{"formula": "rhombohedral TiTaVC2", "sg": "R3m", "xc": "r2SCAN", "product of resistivity and electron mean free path along the c direction [10⁻¹⁶ Ω m²]": 21.43}
{"formula": "tetragonal Hf2Ge", "sg": "I4/mcm", "xc": "PBEsol", "product of resistivity and electron mean free path along the c direction [10⁻¹⁶ Ω m²]": 10.20}
{"formula": "tetragonal NbSiC", "sg": "P4/nmm", "xc": "PBEsol", "product of resistivity and electron mean free path along the c direction [10⁻¹⁶ Ω m²]": 4.076}
{"formula": "α-NiS", "sg": "P63/mmc", "xc": "r2SCAN", "product of resistivity and electron mean free path along the c direction [10⁻¹⁶ Ω m²]": 7.192}
{"formula": "Ta2Co", "sg": "I4/mcm", "xc": "PBEsol", "product of resistivity and electron mean free path along the c direction [10⁻¹⁶ Ω m²]": 12.53}
{"formula": "tetragonal Ta2HfC3", "sg": "I4/mmm", "case": "lattice fixed to that of Ta2NbC3", "xc": "r2SCAN", "product of resistivity and electron mean free path along the c direction [10⁻¹⁶ Ω m²]": 8.568}
{"formula": "tetragonal LiMg", "sg": "P4/mmm", "case": "(1+1) SL", "xc": "PW91", "product of resistivity and electron mean free path along the c direction [10⁻¹⁶ Ω m²]": 9.675}
{"formula": "trigonal Hf2TiN3", "sg": "P-3m1", "xc": "r2SCAN", "product of resistivity and electron mean free path along the c direction [10⁻¹⁶ Ω m²]": 9.414}
{"formula": "tetragonal Pt2GeSi", "sg": "P4mm", "xc": "r2SCAN", "product of resistivity and electron mean free path along the c direction [10⁻¹⁶ Ω m²]": 21.62}
{"formula": "tetragonal Ta2Si (ditantalum silicide)", "sg": "I4/mcm", "xc": "r2SCAN", "product of resistivity and electron mean free path along the c direction [10⁻¹⁶ Ω m²]": 15.05}
{"formula": "tetragonal TaGa3", "sg": "I4/mmm", "case": "+2.4% (001) biaxial strain, out-of-plane dimension fixed", "xc": "r2SCAN", "product of resistivity and electron mean free path along the c direction [10⁻¹⁶ Ω m²]": 38.66, "strain energy per atom [meV atom⁻¹]": 19.37, "mean in-plane stress (negative in compression) [GPa]": 7.772}
{"formula": "rhombohedral Ag2Cd", "sg": "R-3m", "xc": "r2SCAN", "product of resistivity and electron mean free path along the c direction [10⁻¹⁶ Ω m²]": 9.930}
{"formula": "tetragonal NbTa2C3", "sg": "I4/mmm", "case": "lattice fixed to that of ZrTa2C3", "xc": "r2SCAN", "product of resistivity and electron mean free path along the c direction [10⁻¹⁶ Ω m²]": 21.92}
{"formula": "Li3Al2", "sg": "R-3m", "case": "on the lattice of Li3In2", "xc": "PBEsol", "product of resistivity and electron mean free path along the c direction [10⁻¹⁶ Ω m²]": 20.84}
{"formula": "tetragonal NaZnGe", "sg": "P4/nmm", "case": "lattice fixed to that of NaAlGe", "xc": "PBEsol", "product of resistivity and electron mean free path along the c direction [10⁻¹⁶ Ω m²]": 32.45}
{"formula": "tetragonal CaCu2Si2", "sg": "I4/mmm", "xc": "r2SCAN", "product of resistivity and electron mean free path along the c direction [10⁻¹⁶ Ω m²]": 9.900}
{"formula": "tetragonal ZrTiN2", "sg": "P4/mmm", "case": "(1+1) SL", "xc": "PBEsol", "product of resistivity and electron mean free path along the c direction [10⁻¹⁶ Ω m²]": 6.296}
{"formula": "hexagonal PtCu", "sg": "P-6m2", "xc": "PBEsol", "product of resistivity and electron mean free path along the c direction [10⁻¹⁶ Ω m²]": 12.33}
{"formula": "rhombohedral Ta2Nb3", "sg": "R-3m", "case": "lattice fixed to that of Ta2Mo3", "xc": "r2SCAN", "product of resistivity and electron mean free path along the c direction [10⁻¹⁶ Ω m²]": 5.368}
{"formula": "tetragonal CaRh2P2", "sg": "I4/mmm", "xc": "r2SCAN", "product of resistivity and electron mean free path along the c direction [10⁻¹⁶ Ω m²]": 13.27}
{"formula": "tetragonal WSiAs", "sg": "P4/nmm", "xc": "r2SCAN", "product of resistivity and electron mean free path along the c direction [10⁻¹⁶ Ω m²]": 16.79}
{"formula": "tetragonal Ti3CN2", "sg": "I4/mmm", "case": "lattice fixed to that of Zr3CN2", "xc": "r2SCAN", "product of resistivity and electron mean free path along the c direction [10⁻¹⁶ Ω m²]": 30.38}
{"formula": "tetragonal Li2PdH2", "sg": "I4/mmm", "xc": "PBEsol", "product of resistivity and electron mean free path along the c direction [10⁻¹⁶ Ω m²]": 329.2}
{"formula": "tetragonal IrO2 (iridium oxide)", "sg": "P4_2/mnm", "xc": "PBEsol", "product of resistivity and electron mean free path along the c direction [10⁻¹⁶ Ω m²]": 15.15}
{"formula": "hcp zinc", "sg": "P6_3/mmc", "case": "(0001)-plane biaxial strain: +1.2%", "xc": "r2SCAN", "product of resistivity and electron mean free path along the c direction [10⁻¹⁶ Ω m²]": 6.816, "strain energy per atom [meV atom⁻¹]": 2.624, "mean in-plane stress (negative in compression) [GPa]": 1.774}
{"formula": "tetragonal NbW", "sg": "P4/nmm", "case": "(2+2) SL", "xc": "PBEsol", "product of resistivity and electron mean free path along the c direction [10⁻¹⁶ Ω m²]": 7.941}
{"formula": "epsilon-dititanium nitride", "xc": "PBEsol", "product of resistivity and electron mean free path along the c direction [10⁻¹⁶ Ω m²]": 7.452}
{"formula": "VTiNbN3", "sg": "I4mm", "xc": "r2SCAN", "product of resistivity and electron mean free path along the c direction [10⁻¹⁶ Ω m²]": 84.69}
{"formula": "hexagonal YAuSn", "sg": "P6_3mc", "xc": "PBEsol", "product of resistivity and electron mean free path along the c direction [10⁻¹⁶ Ω m²]": 140.9}
{"formula": "tetragonal Sn2Co", "sg": "I4/mcm", "xc": "r2SCAN", "product of resistivity and electron mean free path along the c direction [10⁻¹⁶ Ω m²]": 20.08}
{"formula": "breithauptite (NiSb)", "sg": "P63/mmc", "xc": "r2SCAN", "product of resistivity and electron mean free path along the c direction [10⁻¹⁶ Ω m²]": 10.58}
{"formula": "LaRuSi", "sg": "P63/mmc", "xc": "PBEsol", "product of resistivity and electron mean free path along the c direction [10⁻¹⁶ Ω m²]": 14.41}